Calculated properties

With PBE, we obtain for CsNaAu2(110) (#123) (8.3 Å thick) a DOS near EF (about ±0.2 eV) of 0.098 states/eV per atom.
Calculations on a Hg atom occupying an In lattice site in zinc-blende InSb (25% Hg-doped) with PBE yield a calculated gap between the highest occupied and lowest unoccupied levels of 0.000 eV.